a mean-field microkinetic model on r2SCAN+rVV10//rev-vdW-DF2 (worse than guessing on published processes) run on thermal ALD of MoSi2 on Si-terminated tetragonal MoSi2(112) from Mo((CH3)3CN)2(N(CH3)2)2, then SiH4, then H2, doses: 10 Pa for 2 s then 100 Pa for 10 s then 100 Pa for 10 s, with 5 s purges (remark: this model missed its lab check; growth from the precursor alone may be false; the model has no sink for the precursor's carbon, so any that stays limits growth; saturation is unsure, as dense layers rebuild the surface; no growth of MoSi2, with solid Si3N4 favoured; that may be false, as this functional puts deposition too far uphill) finished: net Mo growth per cycle (100 °C) = 0.00 atoms/nm², net Si growth per cycle (100 °C) = 0.00 atoms/nm², net Mo growth per cycle (400 °C) = 0.089 atoms/nm², net Si growth per cycle (400 °C) = 0.18 atoms/nm²
a mean-field microkinetic model on rev-vdW-DF2 (worse than guessing on published processes) run on thermal Mo ALD on Mo(110) (MoO₂(acac)2/purge/Si₂H₆/purge), doses: 10 Pa for 2 s then 100 Pa for 10 s, with 5 s purges, acac: acetylacetonate (remark: this model missed its lab check; the model has no sink for the precursor's carbon, so any that stays limits growth; no growth of Mo, with solid C favoured; that may be false, as this functional puts deposition too far uphill) finished: net Mo growth per cycle (200 °C) = 0.00 atoms/nm²